Calculated properties

Ba₃BPO₃ (space group P6₃/mmc, #194), Si_{P}, substituted fraction x = 1/6 by r2SCAN meta-GGA -> lattice constant a 5.535 Å, lattice constant c 13.57 Å, mean distance from the doped site to its 8 nearest neighbours 3.489 Å, change in volume per atom 0.422 %
Zn6S2Se3Te (space group P3m1) by r2SCAN meta-GGA -> lattice constant a 3.994 Å, lattice constant c 19.62 Å
HfZr₂TiO₈ (space group Pm, #6) by GGA-PBE -> lattice constant a 5.298 Å, lattice constant b 3.553 Å, lattice constant c 7.163 Å
Ti₂Sn₃S₅Se₅ (space group P3m1, #156), Sb_{Sn} (site 3 of 3), 16.7% Sb doping by PBE+D3(BJ) -> lattice constant a 3.645 Å, lattice constant c 29.17 Å, mean distance from the doped site to its 6 nearest neighbours 2.733 Å, change in volume per atom -0.050 %
CoNi₂Si₆ (space group P3̄m1, #164), In_{Si} (next to 4 Ni), 16.7% In doping by GGA-PBE -> lattice constant a 3.855 Å, lattice constant c 10.04 Å, mean distance from the doped site to its 4 nearest neighbours 2.590 Å, change in volume per atom 9.493 %
K3TaNb2O9 (space group Cm), N substituting for O (site 6 of 6), 11.1% N by r2SCAN meta-GGA -> lattice constant a 5.669 Å, lattice constant b 5.668 Å, lattice constant c 12.22 Å, mean distance from the doped site to its 2 nearest neighbours 2.057 Å, change in volume per atom 1.362 %
byströmite (MgSb₂O₆) by r2SCAN meta-GGA -> lattice constant a 4.664 Å, lattice constant c 9.261 Å; vs expt.: a = 4.68, c = 9.21 Å (byströmite, tapiolite type)
Ba₂ZrSnO₆ (space group P4/mmm, #123), In_{Zr}, substituted fraction x = 1/4 by GGA-PBE -> lattice constant a 4.231 Å, lattice constant c 8.416 Å, mean distance from the doped site to its 6 nearest neighbours 2.177 Å, change in volume per atom 0.796 %